First-principles data

At the r²SCAN level, Sc2CuGa3 (Fmmm, #69) shows a number of electrons in occupied 4p states per Ga atom of 2.5 and a band center ε_4p − EF of occupied Ga states of -3.08 eV.

At the r²SCAN level, Sr6Ag5In (Immm, #71) shows a reflectance trough wavelength of 580 nm and a reflectance R(λ_dip) of 36 %.